Task: estimate the r2SCAN+rVV10 result for a surface Ga atom (bonded to 3 O, and to O of the adsorbate; 1.2 Å below the adsorbate-free surface's top heavy atom) beside intact adsorbed Si(OEt)4 on amorphous InGaZnO4 surface with OH at an areal density of 6.9 nm⁻² (adsorption density 0.86 nm⁻²) (remark: one small patch, and a learned potential made the glass; the surface is metastable, as it has a lower form; partly dissociated, with a bond stretched by over 18%; a bond of the surface opens).
Answer: smallest bond length d(Ga–O) 1.82 Å, largest bond length d(Ga–O) 1.88 Å and Ga(surface)-O(adsorbate) bond distance 1.87 Å

Task: estimate the r2SCAN-D4//ωB97X-D3(BJ) result for O atom loss from gaseous MoOClBr to form MoClBr (remark: not checked against measurements).
Answer: bond dissociation energy (BDE) at 0 K 6.76 eV

Task: estimate the r2SCAN on r2SCAN+rVV10 geometries result for an unsupported 6-cation-layer HfO2 (101) slab cleaved from the tetragonal P42/nmc phase (indexed on a 3.6 × 3.6 × 5.2 Å cell, bare, doped with 1 Y for Hf and 1 interstitial H per 45 Å² cell, dopants in the second cation layer) (remark: the same calculation in r2SCAN+rVV10 missed its lab check; the doped film is only metastable; the doped film is only metastable with the dopants in the middle).
Answer: Y segregation energy relative to the slab centre (negative if favourable) -0.662 eV per Y

Task: estimate the r2SCAN ΔSCF on r2SCAN+rVV10 geometries result for a C atom (bonded to 3 H and C) of intact adsorbed EtOH on bare Cu(111) surface (adsorption density 1.14 nm⁻²) (remark: not checked against measurements; the hole is probably overscreened in this small cell).
Answer: core-level C 1s binding-energy shift (relative to C bonded to 3 H and C in gaseous EtOH, after adding the adsorbate-free surface's work function) -0.77 eV and final-state (screening) part of the C 1s shift (relative to C bonded to 3 H and C in gaseous EtOH, after adding the adsorbate-free surface's work function) -2.10 eV